KNbO3 (Pm-3m) | HSE | longitudinal wave velocity of the polycrystalline aggregate: 8.911 km s⁻¹ | transverse acoustic velocity v_T in polycrystalline form: 5.243 km s⁻¹ | Debye temperature from elastic constants: 743.2 K
Cs2PbCl2Br2 (No. 139) | HISS | calculated minimum direct band gap: 3.611 eV
Au5Ag2In3 (C2/c), (001) surface, 7.7 Å film | SOGGA (remark: doubtful: it includes the strain energy of another functional's geometry) | surface energy per unit area: 0.96 J/m²
Ti5Nb (No. 38) | GGA-PBEsol | Debye temperature from elastic constants: 335.1 K
YZr3C2S2 (No. 156) | N12 | DOS within ~0.4 eV of E_F: 0.307 states/eV per atom
Ru6Pt (C2/m), (100) surface, 8.8 Å film | HSE | DOS within ~0.2 eV of E_F: 0.898 states/eV per atom
VGeO4 (No. 109) | mBEEF | hole effective mass m_h* harmonically averaged over directions: 3.852 m0 | largest atomic spin magnetic moment: 1.083 μB
Rb2TlInO4 (P2/m) | HSE | calculated widest DOS gap near the Fermi level E_F: 2.449 eV | calculated energy gap between occupied and unoccupied states: 2.449 eV
La7LuSi8O28 (No. 1) | r²SCAN | volume per atom: 13.5 A^3/atom
La2Sn2O7 pyrochlore, strontium-on-lanthanum substitution, substitution level 1/8 | SCAN+rVV10 (remark: doubtful: the moment doesn't fit the electron count, so bands are partly filled on this k-mesh) | total spin magnetic moment of the cell: 0.684 μB | largest atomic spin magnetic moment: 0.070 μB
LiNbO3-type ZnGeO3, tantalum-on-germanium substitution, substitution level 1/8 | GGA-PBEsol | substitution energy: -2.69 eV
PdPt2NiGe2 (No. 156) | r²SCAN | calculated E_gap: 0.00 eV
D019 WIr3 | r2SCAN-L (remark: doubtful) | DOS within ~0.2 eV of E_F: 0.541 states/eV per atom
Sr2MnS2F2 (P-4m2), In substituting for Mn, 1 in 4 | GGA-PBEsol | calculated widest DOS gap near the Fermi level E_F: 0.584 eV | calculated energy gap between occupied and unoccupied states: 0.000 eV
MnAlSi (No. 62) | DFT-LDA (remark: doubtful) | electron band mass: 1.26 m0
V4ZnC2S (P-6m2), (11-20) surface, 7.5 Å film | r2SCAN+D3(BJ)-ATM | surface energy per unit area: 2.62 J/m²